{"formula": "RbCd2BO3Cl2", "sg": "R32", "xc": "GAM", "remark": "doubtful: it includes the strain energy of another functional's geometry", "heat of formation [eV atom⁻¹]": -1.57}
{"formula": "Pb2CdSe2Te", "sg": "P3m1", "xc": "CAM-B3LYP", "remark": "without LO-TO splitting", "highest-frequency Γ mode without LO–TO splitting [cm^-1]": 155}
{"formula": "K2HSeI", "sg": "P21/m", "xc": "r²SCAN+D3(BJ)-ATM", "average high-frequency dielectric constant": 2.873, "long-wavelength refractive index n∞ averaged over polarisation directions": 1.695}
{"formula": "Hf2TiS6 (hafnium titanium sulfide)", "sg": "P-3m1", "case": "+2% (0001) biaxial strain, out-of-plane dimension fixed", "xc": "rVV10", "remark": "without LO-TO splitting", "highest-frequency Γ mode without LO–TO splitting [cm^-1]": 317}
{"formula": "B2AsSb", "sg": "P-4m2", "case": "+4.5% shear strain between [100] and [001]", "xc": "WC", "E_strained − E_unstrained [meV per atom]": 11.68, "stress in shear [GPa]": 5.159}
{"formula": "SnHg4Se5 (tin mercury selenide)", "sg": "I-4", "xc": "r²SCAN+SOC", "orientationally averaged effective hole mass (harmonic average) [m_e]": 1.828}
{"formula": "La-Au compound LaAu", "sg": "Cmcm", "xc": "DFT (r2SCAN)", "electronic density of states near the Fermi level (within about 0.2 eV) [states/eV per atom]": 0.690, "mean magnitude of the group velocity on the Fermi surface [10⁵ m/s]": 4.694, "directionally averaged bare plasma frequency [eV]": 4.052, "direction-averaged resistivity scaling figure of merit (ρ0λ) [10⁻¹⁶ Ω m²]": 16.99}
{"formula": "Ti-Nb-In compound Ti2NbIn", "sg": "Cmmm", "xc": "hybrid DFT (HSE06)", "V/N [Å^3/atom]": 18.3}
{"formula": "orthorhombic MgSiN2", "sg": "Pna21", "case": "+1.6% (001) biaxial strain", "xc": "DFT (r2SCAN)", "V/N [Å^3/atom]": 10.8}
{"formula": "Ni2AgSb", "sg": "Fm-3m", "xc": "DFT-PBEsol", "electronic density of states near the Fermi level (within about 0.2 eV) [states/eV per atom]": 0.562, "mean magnitude of the group velocity on the Fermi surface [10⁵ m/s]": 5.700, "G_VRH [GPa]": 32.30, "aggregate Young's modulus Y (VRH) [GPa]": 90.67, "C11 [GPa]": 173.7, "C12 [GPa]": 147.8}
{"formula": "Ta-Pt-Ag compound TaPt2Ag", "sg": "I4/mmm", "xc": "hybrid DFT (HSE06)", "electronic density of states near the Fermi level (within about 0.2 eV) [states/eV per atom]": 0.282, "mean magnitude of the group velocity on the Fermi surface [10⁵ m/s]": 2.666, "G_VRH [GPa]": 91.46, "aggregate Young's modulus Y (VRH) [GPa]": 243.9, "C11 [GPa]": 299.0, "C12 [GPa]": 216.0}
{"formula": "Mn-Fe-In compound MnFe2In", "sg": "Fm-3m", "xc": "LAK", "remark": "not the ground state", "electronic density of states near the Fermi level (within about 0.2 eV) [states/eV per atom]": 1.179, "mean magnitude of the group velocity on the Fermi surface [10⁵ m/s]": 2.558, "spin polarisation of the electronic states near the Fermi level [%]": -74.22, "largest single-site spin moment (m_max) [μ_B]": 3.671}
{"formula": "V6GeSn", "sg": "Pm-3", "xc": "rVV10", "remark": "doubtful: it includes the strain energy of another functional's geometry", "heat of formation [eV atom⁻¹]": -0.11}
{"formula": "Ba-Au-Zn-Sn compound BaAuZn2Sn", "sg": "I4mm", "xc": "SevenNet-l3i5 (machine-learned potential)", "G_VRH [GPa]": 10.65, "aggregate Young's modulus Y (VRH) [GPa]": 29.74, "C11 [GPa]": 72.17, "C12 [GPa]": 29.45, "C13 [GPa]": 43.34, "C33 [GPa]": 56.26}
{"formula": "Ca2V2O7", "sg": "P-1", "case": "-1.5% uniaxial strain along [010]", "xc": "DFT-PBEsol", "E_strained − E_unstrained [meV per atom]": 1.009, "stress along the uniaxial loading direction (positive for tension) [GPa]": -1.645}
{"formula": "NiGe (nickel germanide)", "sg": "P213", "xc": "DFT-PBEsol", "ρ [g/cm^3]": 8.634, "mean distance to the closest neighbouring atom [Å]": 2.433, "lattice parameter a [Å]": 4.657, "Ni-site bond length averaged over the 13 nearest neighbours [Å]": 2.665}